HSE06 run on SrMgPdSi2(100) surface in I-4m2, thickness t = 4.2 Å finished: theoretical band gap = 0.00 eV
PBEsol run on Mg4Sc5Al in P4/mmm finished: bulk modulus = 56 GPa
r2SCAN-L run on Sr3Mg4La in P4/mmm finished: density of states within about 0.4 eV of the Fermi level = 0.947 states/eV per atom
PET-OMat-S (machine-learned potential) run on PdAu3In3Sn3 in P3m1 finished: bulk modulus = 64 GPa
HSE06 run on Ta2Pt4Ni3 in C2/m finished: theoretical band gap = 0.00 eV
r2SCAN+rVV10 run on PdNiSb in F-43m finished: formation energy = -0.22 eV per atom
r2SCAN0 run on CaTa4O11 in P6322, Hf substituting for Ta (site 2 of 2), 1 in 8 finished: theoretical gap between filled and empty levels = 3.046 eV, net spin moment of the cell = 1 μB, largest spin moment on one atom = 0.427 μB
r²SCAN run on PdAgO2 in P2/m finished: formation energy = -0.44 eV per atom